Relaxed structures from a DFT study of the aqueous equilibrium [NbO(OH)3(H2O)2] + C10H16N2O8 ⇌ [NbO(C10H13N2O8)(H2O)] + 4 H2O; ligand, in any protonation state: ethylenediaminetetraacetate

They can include metastable forms and fragments. Learned potentials proposed many of the starting structures.

A dissolved species (10 C, 13 H, 2 N, 1 Nb and 9 O atoms, singlet), relaxed in B3LYP-D4 in a continuum of water:
35
pbc="F F F"
Nb -1.228 0.272 -0.82
O -0.471 0.888 -2.647
C 0.761 1.245 -2.929
O 1.088 1.733 -3.999
C 1.724 1.04 -1.78
N 1.178 -0.006 -0.887
C 1.438 -1.354 -1.468
C 0.26 -2.288 -1.307
O -0.884 -1.654 -1.084
O 0.333 -3.492 -1.425
C 1.775 0.104 0.477
C 0.946 -0.683 1.458
N -0.455 -0.172 1.458
C -0.546 1.124 2.181
C -0.456 2.309 1.244
O -0.763 2.008 -0.011
O -0.19 3.436 1.603
C -1.377 -1.157 2.057
C -2.776 -0.91 1.533
O -2.804 -0.255 0.395
O -3.78 -1.315 2.097
H 1.78 1.991 -1.23
H 2.731 0.785 -2.139
H 2.343 -1.802 -1.035
H 1.603 -1.267 -2.552
H 1.82 1.165 0.748
H 2.81 -0.27 0.46
H 1.373 -0.606 2.469
H 0.923 -1.748 1.197
H 0.221 1.199 2.964
H -1.527 1.208 2.671
H -1.353 -1.128 3.156
H -1.088 -2.168 1.732
O -2.797 0.714 -1.847
H -2.613 1.053 -2.74

A dissolved species (10 C, 15 H, 2 N, 1 Nb and 10 O atoms, singlet), relaxed in B3LYP-D4 in a continuum of water:
38
pbc="F F F"
Nb -1.195 0.336 0.172
O -0.794 2.23 0.885
C 0.357 2.64 1.364
O 0.483 3.656 2.029
C 1.52 1.717 1.046
N 1.157 0.829 -0.084
C 1.482 1.5 -1.386
C 0.858 2.878 -1.634
O -0.341 2.921 -2.193
O 1.464 3.906 -1.393
C 1.932 -0.454 -0.055
C 1.167 -1.536 -0.779
N -0.15 -1.742 -0.11
C -1.08 -2.535 -0.948
C -2.494 -2.292 -0.444
O -2.623 -1.176 0.23
O -3.42 -3.057 -0.671
C 0.025 -2.412 1.214
C -0.003 -1.435 2.376
O -0.461 -0.261 2.077
O 0.346 -1.78 3.501
H 2.432 2.294 0.837
H 1.698 1.109 1.943
H 1.199 0.829 -2.203
H 2.57 1.656 -1.413
H 2.112 -0.726 0.992
H 2.918 -0.309 -0.52
H 1.737 -2.477 -0.776
H 0.975 -1.26 -1.823
H -0.828 -3.605 -0.932
H -1.029 -2.177 -1.986
H -0.802 -3.115 1.384
H 0.954 -2.998 1.227
O -1.209 0.503 -1.562
O -3.102 1.244 0.732
H -0.757 2.019 -2.198
H -3.925 0.866 0.377
H -3.176 2.215 0.722

A dissolved species (10 C, 15 H, 2 N, 1 Nb and 10 O atoms, singlet), relaxed in B3LYP-D4 in a continuum of water:
38
pbc="F F F"
Nb -2.179 -0.467 0.812
O -0.839 1.366 -3.413
C 0.369 1.47 -3.447
O 1.038 2.177 -4.347
C 1.315 0.836 -2.449
N 0.628 -0.133 -1.55
C 0.239 -1.381 -2.276
C -0.732 -2.274 -1.51
O -1.294 -1.785 -0.453
O -0.947 -3.4 -1.94
C 1.496 -0.439 -0.342
C 1.29 0.532 0.811
N 0.194 0.175 1.758
C 0.587 -0.99 2.579
C -0.556 -1.911 2.975
O -1.649 -1.821 2.269
O -0.414 -2.726 3.882
C -0.102 1.35 2.603
C -1.532 1.421 3.115
O -2.434 0.806 2.398
O -1.813 2.084 4.107
H 2.141 0.325 -2.963
H 1.74 1.644 -1.837
H -0.251 -1.103 -3.217
H 1.153 -1.941 -2.511
H 2.535 -0.396 -0.689
H 1.297 -1.473 -0.044
H 2.239 0.596 1.367
H 1.088 1.537 0.419
H 1.132 -0.68 3.484
H 1.272 -1.632 2.005
H 0.596 1.433 3.451
H 0.014 2.26 1.994
O -3.857 -0.752 0.517
O -1.645 0.992 -0.374
H -0.252 0.337 -1.212
H 0.417 2.613 -4.963
H -2.284 1.35 -1.01

A dissolved species (10 C, 15 H, 2 N, 1 Nb and 10 O atoms, singlet), relaxed in B3LYP-D4 in a continuum of water:
38
pbc="F F F"
Nb 1.03 0.672 0.297
O 1.384 -1.233 -0.378
C 0.903 -1.843 -1.431
O 1.233 -2.974 -1.754
C -0.055 -1.007 -2.245
N -0.604 0.128 -1.458
C -0.704 1.324 -2.314
C 0.68 1.926 -2.455
O 1.5 1.589 -1.488
O 0.992 2.679 -3.365
C -1.91 -0.23 -0.847
C -1.686 -1.157 0.323
N -0.75 -0.562 1.33
C -1.459 0.432 2.179
C -1.503 1.774 1.479
O -0.541 1.922 0.6
O -2.321 2.641 1.734
C -0.166 -1.634 2.171
C 1.201 -1.222 2.67
O 1.723 -0.21 2.028
O 1.771 -1.808 3.579
H 0.525 -0.623 -3.097
H -0.862 -1.631 -2.655
H -1.342 2.074 -1.825
H -1.135 1.09 -3.298
H -2.549 -0.729 -1.592
H -2.426 0.69 -0.554
H -2.643 -1.393 0.811
H -1.256 -2.107 -0.015
H -2.468 0.085 2.438
H -0.896 0.585 3.112
H -0.829 -1.894 3.008
H -0.023 -2.535 1.559
O 1.857 2.223 1.135
O 3.339 0.409 -0.019
H 2.8 2.149 1.353
H 3.641 0.922 -0.789
H 3.548 -0.519 -0.227

A dissolved species with 12 outer waters (10 C, 37 H, 2 N, 1 Nb and 21 O atoms, singlet), relaxed in B3LYP-D4 in a continuum of water:
71
pbc="F F F"
Nb -0.511 0.47 0.256
O 0.384 1.145 -1.466
C 1.63 1.461 -1.684
O 2.003 2.029 -2.704
C 2.557 1.121 -0.543
N 1.912 0.115 0.329
C 2.134 -1.255 -0.214
C 0.923 -2.138 -0.026
O -0.203 -1.474 0.118
O 0.956 -3.357 -0.061
C 2.443 0.228 1.72
C 1.535 -0.486 2.683
N 0.165 0.092 2.601
C 0.109 1.425 3.259
C 0.242 2.565 2.276
O -0.098 2.248 1.04
O 0.583 3.689 2.593
C -0.826 -0.818 3.205
C -2.185 -0.549 2.601
O -2.152 0.125 1.484
O -3.22 -0.99 3.089
H 2.705 2.05 0.028
H 3.538 0.784 -0.906
H 3.025 -1.72 0.23
H 2.291 -1.203 -1.302
H 2.52 1.294 1.968
H 3.461 -0.188 1.765
H 1.922 -0.394 3.71
H 1.471 -1.558 2.459
H 0.871 1.513 4.046
H -0.873 1.563 3.736
H -0.854 -0.731 4.301
H -0.567 -1.857 2.951
O -1.979 0.656 -0.913
H -1.846 0.786 -1.914
O -3.89 -2.876 0.853
H -3.803 -2.297 1.63
H -4.004 -2.26 0.093
O -0.263 -1.468 -3.395
H -0.757 -0.623 -3.504
H 0.057 -1.688 -4.283
O -4.466 0.312 -3.729
H -4.75 -0.252 -4.464
H -4.409 -0.29 -2.949
O -3.957 -1.254 -1.454
H -3.315 -0.585 -1.133
H -3.389 -1.928 -1.915
O 3.074 3.551 4.022
H 2.997 2.782 4.607
H 2.178 3.665 3.648
O -2.357 -3.119 -2.624
H -1.567 -2.593 -2.89
H -2.089 -3.619 -1.818
O -0.363 3.172 -3.695
H -0.254 3.768 -4.451
H 0.528 2.792 -3.518
O -0.721 4.314 -1.084
H -0.618 3.909 -1.969
H -0.469 3.618 -0.453
O 4.887 3.084 1.95
H 4.573 2.318 1.447
H 4.22 3.202 2.666
O 3.459 -4.696 -0.19
H 2.603 -4.22 -0.172
H 3.843 -4.469 -1.051
O -1.79 0.84 -3.487
H -2.737 0.781 -3.76
H -1.425 1.722 -3.73
O -1.781 -4.382 -0.202
H -0.894 -4.026 -0.007
H -2.42 -3.825 0.301

A dissolved species with 12 outer waters (10 C, 37 H, 2 N, 1 Nb and 21 O atoms, singlet), relaxed in B3LYP-D4 in a continuum of water:
71
pbc="F F F"
Nb 1.023 -0.401 -1.079
O 1.529 0.659 -2.779
C 2.579 1.406 -2.98
O 2.68 2.171 -3.933
C 3.638 1.286 -1.909
N 3.426 0.03 -1.158
C 4.006 -1.118 -1.906
C 3.18 -2.374 -1.736
O 1.91 -2.124 -1.441
O 3.605 -3.496 -1.914
C 4.029 0.129 0.206
C 3.438 -0.913 1.12
N 1.963 -0.736 1.189
C 1.609 0.479 1.969
C 1.315 1.665 1.085
O 0.957 1.341 -0.144
O 1.344 2.82 1.471
C 1.313 -1.924 1.776
C -0.119 -1.974 1.298
O -0.348 -1.312 0.212
O -0.99 -2.632 1.874
H 3.502 2.142 -1.232
H 4.649 1.344 -2.338
H 5.049 -1.297 -1.613
H 3.994 -0.901 -2.985
H 3.842 1.14 0.59
H 5.12 0.008 0.138
H 3.878 -0.826 2.125
H 3.647 -1.931 0.766
H 2.391 0.73 2.699
H 0.673 0.316 2.529
H 1.369 -1.929 2.874
H 1.807 -2.832 1.401
O -0.529 -0.56 -2.116
H -0.691 -0.235 -3.084
O -4.559 -0.709 2.641
H -3.964 -0.807 3.418
H -4.278 -1.416 2.018
O -3.799 0.497 -3.615
H -4.418 -0.098 -4.065
H -3.681 0.114 -2.713
O -1.333 1.083 3.263
H -1.806 0.434 3.826
H -1.895 1.159 2.463
O -1.177 0.188 -4.456
H -0.751 1.039 -4.725
H -2.129 0.38 -4.273
O -3.084 -0.391 -1.097
H -3.305 -1.197 -0.577
H -2.146 -0.514 -1.368
O 0.163 2.484 -5.159
H 0.284 2.584 -6.115
H 1.072 2.378 -4.794
O -3.512 -2.463 0.727
H -3.857 -3.347 0.533
H -2.609 -2.602 1.101
O -2.732 -0.855 4.758
H -2.161 -1.665 4.794
H -3.002 -0.677 5.671
O -3.226 1.216 1.165
H -3.097 0.726 0.319
H -3.779 0.6 1.707
O -1.051 -3.002 4.607
H -1.462 -3.859 4.795
H -0.948 -2.976 3.628
O 1.525 4.556 -0.82
H 1.44 4.004 -0.016
H 2.28 5.135 -0.639
O -4.431 3.642 0.724
H -4.03 2.75 0.874
H -5.332 3.457 0.42

A dissolved species with 12 outer waters (10 C, 39 H, 2 N, 1 Nb and 22 O atoms, singlet), relaxed in B3LYP-D4 in a continuum of water:
74
pbc="F F F"
Nb 0.06 -0.768 0.275
O 0.691 1.181 0.616
C 1.834 1.542 1.112
O 2.033 2.658 1.594
C 2.899 0.467 1.087
N 2.504 -0.589 0.128
C 2.994 -0.241 -1.245
C 2.569 1.12 -1.801
O 1.429 1.177 -2.475
O 3.272 2.108 -1.697
C 3.116 -1.908 0.484
C 2.29 -3.028 -0.1
N 0.908 -2.97 0.455
C -0.021 -3.822 -0.32
C -1.434 -3.362 -0.023
O -1.509 -2.153 0.448
O -2.413 -4.073 -0.239
C 0.895 -3.389 1.889
C 0.892 -2.209 2.84
O 0.639 -1.07 2.291
O 1.079 -2.364 4.049
H 3.884 0.894 0.851
H 2.946 0.043 2.099
H 2.675 -1.025 -1.939
H 4.092 -0.22 -1.211
H 3.172 -1.98 1.576
H 4.148 -1.959 0.107
H 2.744 -4.003 0.134
H 2.218 -2.943 -1.191
H 0.112 -4.888 -0.088
H 0.159 -3.672 -1.395
H -0.021 -3.959 2.102
H 1.744 -4.052 2.104
O 0.149 -0.892 -1.47
O -1.662 0.335 0.698
H 0.893 0.351 -2.333
H -2.616 -0.042 0.68
H -1.728 1.339 0.514
O -1.965 2.858 0.252
H -1.448 3.28 0.985
H -1.48 3.038 -0.586
O -4.186 1.7 -1.273
H -3.513 1.257 -1.837
H -3.653 2.284 -0.703
O -4.145 -0.284 0.65
H -4.412 -1.173 0.306
H -4.354 0.364 -0.064
O -0.515 3.665 2.431
H -0.802 2.859 2.926
H 0.392 3.443 2.135
O -1.397 1.296 3.56
H -0.745 0.834 4.139
H -1.429 0.776 2.738
O -0.88 2.899 -2.289
H 0.05 2.613 -2.243
H -1.365 2.045 -2.42
O -1.79 0.733 -5.412
H -1.037 0.242 -5.776
H -1.49 1.675 -5.376
O -2.138 0.477 -2.715
H -2.008 0.443 -3.696
H -1.471 -0.117 -2.325
O -1.107 3.378 -5.037
H -0.246 3.649 -5.39
H -0.979 3.332 -4.06
O -4.859 -2.798 -0.179
H -3.997 -3.278 -0.216
H -5.197 -2.818 -1.087
O 4.631 3.49 2.243
H 4.991 3.848 1.418
H 3.728 3.186 2.004
O 0.435 0.079 5.259
H 0.06 -0.105 6.134
H 0.682 -0.804 4.896

A dissolved species with 12 outer waters (10 C, 39 H, 2 N, 1 Nb and 22 O atoms, singlet), relaxed in B3LYP-D4 in a continuum of water:
74
pbc="F F F"
Nb 0.557 -0.407 0.435
O 1.071 1.51 1.024
C 2.191 1.849 1.603
O 2.334 2.888 2.237
C 3.303 0.833 1.448
N 2.964 -0.1 0.348
C 3.427 0.462 -0.962
C 2.854 1.826 -1.359
O 1.756 1.846 -2.091
O 3.415 2.87 -1.066
C 3.643 -1.425 0.522
C 2.86 -2.508 -0.182
N 1.489 -2.583 0.394
C 0.58 -3.384 -0.455
C -0.844 -3.018 -0.088
O -0.959 -1.874 0.516
O -1.804 -3.738 -0.364
C 1.518 -3.147 1.775
C 1.436 -2.077 2.848
O 1.074 -0.908 2.417
O 1.662 -2.34 4.025
H 4.268 1.333 1.283
H 3.364 0.275 2.392
H 3.2 -0.261 -1.751
H 4.516 0.596 -0.901
H 3.724 -1.63 1.596
H 4.668 -1.376 0.127
H 3.366 -3.479 -0.068
H 2.764 -2.3 -1.254
H 0.757 -4.463 -0.342
H 0.732 -3.114 -1.51
H 0.65 -3.804 1.929
H 2.416 -3.763 1.921
O 0.714 -0.463 -1.311
O -1.25 0.623 0.612
H 1.313 0.959 -2.089
H -2.069 0.274 0.13
H -1.302 1.643 0.561
O -1.583 -0.354 -2.882
H -1.645 -1.089 -3.511
H -0.767 -0.521 -2.359
O -3.676 1.095 2.982
H -3.921 1.521 2.127
H -2.914 1.602 3.3
O -2.982 -1.561 2.569
H -2.211 -1.578 1.971
H -3.186 -0.605 2.699
O -1.677 3.149 0.437
H -1.464 3.455 -0.49
H -2.655 3.054 0.47
O -4.244 -2.434 0.231
H -3.999 -2.153 1.143
H -3.471 -2.978 -0.035
O -0.976 4.066 -1.977
H -0.9 3.367 -2.669
H -0.059 4.36 -1.764
O -3.346 -0.058 -0.788
H -2.862 -0.219 -1.631
H -3.721 -0.929 -0.498
O -4.265 2.181 0.498
H -4.082 1.412 -0.093
H -5.142 2.513 0.258
O 0.343 4.754 1.566
H 0.988 4.098 1.91
H -0.436 4.218 1.305
O -0.985 2.131 -3.964
H -0.112 2.038 -4.376
H -1.195 1.232 -3.617
O 1.448 5.014 -0.991
H 1.111 4.968 -0.065
H 2.149 4.335 -1.039
O -1.428 -6.253 -1.544
H -0.959 -6.096 -2.377
H -1.533 -5.36 -1.148
